Simulation summary

1. SrNi3Ge2 (P6_3/mmc, #194): DFT (r2SCAN) bulk modulus B 101 GPa